Computed values

formula & symmetry & system & method & remark & result \\
\hline
substrate-free ZrO$_{2}$ film 5 cation layers thick, cut parallel to the (101) plane of the tetragonal P42/nmc crystal & - & indexed on a 3.6 × 3.6 × 5.2 Å cell, with 4 H2O taken up on each face per 45 Å² cell & r²SCAN+rVV10 & not checked against measurements & (d_1,2 − d$_{bulk}$)/d$_{bulk}$ for cation planes numbered from the surface (mean over both sides of the slab) 1.1 %; (d_2,3 − d$_{bulk}$)/d$_{bulk}$ for cation planes numbered from the surface (mean over both sides of the slab) 0.4 % \\
one antimony atom on an unsupported 1T-phase SnS$_{2}$ monolayer with one sulfur vacancy on the upper side & - & - & HSE06+rVV10 on r²SCAN+rVV10 geometries & not checked against measurements & through-sheet diffusion barrier from above, starting at the landing site 2.27 eV; permeation barrier through the sheet from the lower side, relative to the adsorption site where the atom lands 1.49 eV \\
H-Si(100) surface (2×1, 1 H on each dimer atom) & - & etch step (*Si)2(*SiH)SiF + HF(g) → (*Si)2SiF2 + *SiH2 (HF breaking the Si-Si dimer bond; biaxially strained by +2%), 1.23 nm² cell & HSE06-D3(BJ)//r²SCAN+rVV10 with a ωB97M-V cluster correction & r2SCAN+rVV10 missed its lab check on barriers & activation barrier relative to the adsorbed reactants 1.56 eV; transition-state energy relative to the separated reactants 1.22 eV; back-reaction barrier 2.88 eV \\
H$_{3}$PO$_{4}$-assisted attack of water on Si(OH)$_{3}$-OAl(OH)$_{2}$(H$_{2}$O) (a cluster representing aluminum silicate) that breaks the Si–O bond in aqueous solution & - & 3 further explicit waters, etchant at 1 mol/L, an alternative to the lowest path found, associative path & PBE0-D3(BJ)/SMD//B3LYP-D4 & this method missed its lab check; the metal has fewer neighbors than in many solids, so may react far more easily than its film; the metal may hold too few waters; forms with a further bridge, which can be much lower, were left out & free energy of activation ΔG$_{act}$ (25 °C, max. rise from reactants or any prior minimum) 84.3 kJ/mol \\
N on O's site in amorphous In-Ga-Zn oxide (In:Ga:Zn = 1:2:1) & - & charge 0, with N bonded to Ga at 1.92 Å, In at 2.11 Å, In at 2.19 Å & r²SCAN & a learned potential made the glass & Bader charge of that N -1.14 e \\
a-SiO$_{2}$ with 4.1 F/nm² & - & reaction BuSH → SBu* + H* (by S-H scission, opening one of the surface's Si-O bonds; BuSH = butanethiol), 1.45 nm² cell & r²SCAN+rVV10 & this method missed its lab check on barriers; an unconfirmed saddle; one patch of a glass that a learned potential made; the slab has a lower form & activation energy from the adsorbed state 1.65 eV; transition-state energy relative to the separated reactants 0.99 eV \\
PH$_{2}$ adspecies on the Si termination of CoSi$_{2}$(111) & - & - & rev-vdW-DF2 & - & net Bader charge of the adsorbate -0.35 e; ΔΦ upon adsorption (1 adsorbate per 1.12 nm²) -0.49 eV; highest harmonic vibrational frequency of the adsorbate 2344 cm⁻¹ \\
Mo$_{3}$Al & Pm$\bar{3}$n & - & r²SCAN & not checked against measurements & Schottky formation energy per f.u. (isolated vacancies) 12.90 eV; antisite defect pair formation energy in the dilute limit, without binding energy 2.73 eV; Mo Frenkel defect formation energy per pair, non-interacting limit 10.95 eV; Al Frenkel defect formation energy per pair, non-interacting limit 10.24 eV \\
Σ65 (810)[001] symmetric tilt grain boundary in fcc Rh & - & - & PBEsol + Landauer transport & the same calculation in r2SCAN missed its lab check & ASR (area-specific resistance) 0.237 fΩ m²; mean electron reflectance 35.8 %; ballistic Landauer conductance per unit area 1.514 ×10¹⁵ S/m² \\
tetragonal Nb$_{4}$N$_{3}$ & - & r2SCAN structure & r²SCAN + spin-orbit coupling + Boltzmann transport with a constant mean free path & the same calculation in r2SCAN missed its lab check; a component's sign depends on the scattering that is assumed & low-field Hall coefficient R$_{0}$ for H ∥ a at T = 295 K 0.510 ×10⁻¹⁰ m³/C; low-field ordinary Hall coefficient R$_{H}$ at 295 K for B ∥ c -0.084 ×10⁻¹⁰ m³/C; directional mean of the ordinary Hall coefficient for ω$_{cτ}$ ≪ 1 at 295 K (R$_{H}$ < 0 for electrons) 0.312 ×10⁻¹⁰ m³/C \\
Ru(0001) with adsorbed CH$_{2}$OH & - & - & rev-vdW-DF2 & this method missed its lab check & ΔE$_{f}$ (vs. CH$_{4}$(g), H$_{2}$O(g), H$_{2}$(g)) 0.78 eV \\
the gas-phase reaction InCl3 + HF → InFCl2 + HCl & - & - & transition-state theory on ωB97M(2)//ωB97M-V & not checked against measurements; the saddle lies below the separated products; the barrier from the reactants' complex may be much higher & log10 of the effective first-order rate constant in s⁻¹ for 100 Pa of coreactant at 200 °C 1.7; log10 of the effective first-order rate constant in s⁻¹ for 100 Pa of coreactant at 300 °C 2.5; log10 of the effective first-order rate constant in s⁻¹ for 100 Pa of coreactant at 400 °C 2.6 \\
free pair of neutral palladium and indium atoms & - & lowest electronic state found, head-on collision, by centre-of-mass energy & scalar-relativistic CCSD(T) & not checked against measurements & distance of closest approach r$_{0}$ at E = 1 eV 1.950 Å; distance of closest approach r$_{0}$ at E = 3 eV 1.862 Å; distance of closest approach r$_{0}$ at E = 10 eV 1.692 Å; distance of closest approach r$_{0}$ at E = 30 eV 1.483 Å; distance of closest approach r$_{0}$ at E = 100 eV 1.218 Å; distance of closest approach r$_{0}$ at E = 300 eV 0.960 Å \\
gas-phase ion-pair formation e⁻ + WF6(PMe3) → WF6⁻ + PMe3⁺ + e⁻ & - & - & ωB97M-V//ωB97X-D3(BJ) & not checked against measurements & 0 K thermochemical limit for the reaction 5.23 eV \\
TaBr adsorbed on N-terminated ε-TaN(10-11) & - & - & RPBE//rev-vdW-DF2 & the same calculation in rev-vdW-DF2 missed its lab check & formation energy relative to Ta(s), HBr(g) and H$_{2}$(g) -1.13 eV \\
W(110) with adsorbed Si(CH$_{3}$)$_{3}$ & - & - & RPBE//rev-vdW-DF2 & the same calculation in rev-vdW-DF2 missed its lab check & ΔE$_{f}$ (vs. CH$_{4}$(g), SiH$_{4}$(g), H$_{2}$(g)) 0.84 eV \\
aqueous cleavage of the Si-Si bond of Si(SiH3)(CH3)(OH)-SiH3 (a cluster model of silicon with carbon) by HF & - & 3 further explicit waters, etchant at 1 mol/L, associative path & LC-ωPBE-D3(BJ)/SMD//B3LYP-D4 & this method missed its lab check & free energy of activation ΔG$_{act}$ (25 °C, max. rise from reactants or any prior minimum) 103.1 kJ/mol; common logarithm of the transition-state theory (TST) rate per bond per second in 1 molar etchant at 25 °C -5.3 \\
3C-SiC & F-43m & Ga on C's site, charge +2, 3 unpaired electrons, no free-carrier scattering, 1e20 defects/cm³ & PBEsol (partly with r²SCAN force constants) + T-matrix and Boltzmann transport & the same calculation in r2SCAN missed its lab check on dopants that give free carriers; the defect's scattering is probably a little low; leaves out scattering by the defect's spin or reorientation; may not be converged in the phonon mesh; from a small supercell, whose images affect the defect strongly & lattice contribution to thermal conductivity at 300 K including boundary scattering with L$_{b}$ = 20 nm 28.1 W m-1 K-1; lattice contribution to thermal conductivity at 300 K including boundary scattering with L$_{b}$ = 100 nm 59.3 W m-1 K-1; lattice contribution to thermal conductivity at 300 K including boundary scattering with L$_{b}$ = 1000 nm 95.6 W m-1 K-1 \\
an isolated pair of neutral N and Fe atoms & - & lowest electronic state found, relative to the separate atoms & scalar-relativistic ωB97M-V & not checked against measurements & interaction energy at a separation of 0.125 Å 8954.8 eV; interaction energy at a separation of 0.15 Å 6510.2 eV; interaction energy at a separation of 0.2 Å 3714.3 eV; interaction energy at a separation of 0.25 Å 2287.7 eV; interaction energy at a separation of 0.3 Å 1504.9 eV; interaction energy at a separation of 0.35 Å 1044.1 eV \\
2×2-reconstructed GaN(0001) surface with N adatoms and H coverage & - & reaction In(CH3)3(g) + H* → In(CH3)2* + CH4(g) (exchange with a surface group; the molecule's C atom bonds to the surface group's H atom, and the rest of the molecule stays on the surface) at a surface N adatom, 1.05 nm² cell & HSE06-D3(BJ)//r²SCAN+rVV10 & not checked against measurements & adsorption energy prior to reaction, negative for binding -1.09 eV; reaction energy ΔE, separated reactants → separated products -0.92 eV; pre-desorption reaction energy, from separated reactants to adsorbed products -1.21 eV; desorption energy E$_{des}$ (gaseous product) 0.29 eV \\
Ti2CN & I41/amd & Co migration by the vacancy mechanism, an ordered alloy, on Ti's site, paired with a vacancy of Ti & r²SCAN & - & QTAIM (Bader) net atomic charge of Co at the saddle point 0.74 e; magnetic moment of Co at the transition state 1.66 μB; saddle-point relaxation volume 3.8 Å3; closest Co-C contact in the saddle-point configuration 1.98 Å; closest Co-N contact in the saddle-point configuration 1.99 Å; closest Co-Ti contact in the saddle-point configuration 2.51 Å \\
Al substituting for Mo at the coincidence interface of tetragonal MoSi2(110) with Ti-terminated TiN(111) & - & one solute atom per 0.71 nm², matched at 4:9 surface cells, rotated by 0.1°, TiN strained by 0.9% and 0.6% & RPBE & the same calculation in r2SCAN missed its lab check; an idealized interface, with no sites tried inside the TiN; the conductor would break within itself first & change in Griffith work of interfacial separation per solute atom (Rice-Wang, negative if embrittling), solute on the TiN fracture surface 0.04 eV \\
bare RuAl (110) substrate & - & surface Ru atom (bonded to 6 Al and 4 Ru, and to S and O of the adsorbate; 0.1 Å above the adsorbate-free surface's top heavy atom) beside reacted SOCl2 (split into OS (on Al and Ru) and 2 × Cl (on Al and Ru)), coverage 1.00 per nm² & r²SCAN ΔSCF on r²SCAN+rVV10 geometries & its lab check passed, but had no case like this; its calibration, in a metal, may not carry over; other products may be lower & Ru 3d5/2 core-level binding energy relative to E$_{F}$ (calibrated against one experimental peak) 279.05 eV \\
aqueous cleavage of the In-O bond of In(OH)2(H2O)-OGa(OH)2(H2O) (a cluster model of an oxide of In, Ga, Zn or Sn, such as IGZO or ITO) by H2O2 (keeping its O-O bond) & - & 3 further explicit waters, etchant at 1 mol/L, a path on which the metal first binds the new group & LC-ωPBE-D3(BJ)/SMD//B3LYP-D4 & this method missed its lab check; includes the metal's uptake of water; the metal may hold too few waters; forms with a further bridge, which can be much lower, were left out & Gibbs free energy of the product complex relative to the separated reactants at 25 °C -8.5 kJ/mol \\